Calculated properties

At the DFT-r2SCAN level, tetragonal Zr-Ru-Au compound Zr3Ru2Au in P4/mmm shows a CIE L* of 76, an a* (CIELAB colour) of 3, a b* of 6 and a C* of 6.

At the r2SCAN+rVV10 level, monoclinic ordered CoSe1.5S0.5 in C2/m shows a CIE L* of 75, an a* (CIELAB colour) of 2, a b* of -1 and a C* of 2.

At the DFT-r2SCAN level, hexagonal Ba-Ni-Al compound BaNiAl9 in P6_3/mmc shows a CIE L* of 86, an a* (CIELAB colour) of -1, a b* of -2 and a C* of 2.

According to DFT-r2SCAN, tetragonal La-Rh-Pt-Sn compound La2Rh3PtSn4 in P-4m2 has a CIE L* of 74, an a* (CIELAB colour) of -4, a b* of 7 and a C* of 8.

According to DFT-r2SCAN, orthorhombic lanthanum iridium boride La2Ir5B4 in Fmmm has a CIE L* of 76, an a* (CIELAB colour) of 1, a b* of 4 and a C* of 4.

According to DFT-r2SCAN, tetragonal lanthanum scandium palladium germanide La2ScPd3Ge4 in P-4m2 has a CIE L* of 74, an a* (CIELAB colour) of -1, a b* of 0.00 and a C* of 1.

At the DFT-r2SCAN level, trigonal Ti-Ta-Mo compound Ti6Ta2Mo in P-3 shows a CIE L* of 81, an a* (CIELAB colour) of 3, a b* of 5 and a C* of 5.

According to DFT-r2SCAN, cubic thorium ruthenium carbide Th11Ru12C18 in I-43m has a CIE L* of 75, an a* (CIELAB colour) of 2, a b* of 2 and a C* of 3.

According to DFT-r2SCAN, orthorhombic barium nickel nitride BaNi2N4 in Cmmm has a CIE L* of 69, an a* (CIELAB colour) of -1, a b* of 8 and a C* of 8.

At the DFT-r2SCAN level, cubic barium strontium niobium oxide Ba4SrNb3O12 in Im-3m shows a CIE L* of 42, an a* (CIELAB colour) of -1, a b* of -5 and a C* of 5.

At the DFT-r2SCAN level, tetragonal copper magnesium tin selenide Cu2MgSnSe4 in P-42m shows a CIE L* of 54, an a* (CIELAB colour) of 2, a b* of -1 and a C* of 2.

According to DFT-r2SCAN, orthorhombic Zr-Ta-Al compound ZrTaAl2 in Pnma has a CIE L* of 76, an a* (CIELAB colour) of 1, a b* of 2 and a C* of 3.

According to DFT-r2SCAN, beta-Ni3Sb in Fm-3m has a CIE L* of 68, an a* (CIELAB colour) of 7, a b* of 0.00 and a C* of 7.

According to DFT-r2SCAN, orthorhombic Ni-Cu-Zn compound Ni6CuZn5 in Immm has a CIE L* of 80, an a* (CIELAB colour) of 0.00, a b* of 12 and a C* of 12.

According to DFT-r2SCAN, hexagonal Sc-Cu-In compound ScCuIn in P-62m has a CIE L* of 78, an a* (CIELAB colour) of -1, a b* of 8 and a C* of 8.

At the DFT-r2SCAN level, Ti9O2N4 in P-3c1 shows a CIE L* of 75, an a* (CIELAB colour) of 0.00, a b* of 2 and a C* of 2.

According to DFT-r2SCAN, orthorhombic Cu-Sn compound Cu5Sn in Cmmm has a CIE L* of 82, an a* (CIELAB colour) of 9, a b* of 7 and a C* of 12.

At the DFT-r2SCAN level, tetragonal EuRu2GeAs in I4mm shows a CIE L* of 72, an a* (CIELAB colour) of 0.00, a b* of 1 and a C* of 1.

According to DFT-r2SCAN, RhPtCuIn in F-43m has a CIE L* of 78, an a* (CIELAB colour) of 0.00, a b* of 2 and a C* of 2.

At the DFT-r2SCAN level, tetragonal Ba-Pd-Pt-Ga compound Ba2PdPt4Ga3 in P-4m2 shows a CIE L* of 76, an a* (CIELAB colour) of 4, a b* of 1 and a C* of 5.

According to DFT-r2SCAN, tetragonal Rh-Pt-Cu compound RhPt4Cu4 in I4/mmm has a CIE L* of 86, an a* (CIELAB colour) of 1, a b* of 9 and a C* of 9.

At the DFT-r2SCAN level, tetragonal Sr-Ag-In compound Sr5AgIn4 in P4/mmm shows a CIE L* of 80, an a* (CIELAB colour) of 5, a b* of 1 and a C* of 5.

At the DFT-r2SCAN level, hexagonal Y-Fe-Co compound YFe3Co2 in P6/mmm shows a CIE L* of 80, an a* (CIELAB colour) of 0.00, a b* of 0.00 and a C* of 0.00.

According to DFT-r2SCAN, Na2Au in I4/mcm has a CIE L* of 90, an a* (CIELAB colour) of 0.00, a b* of 10 and a C* of 10.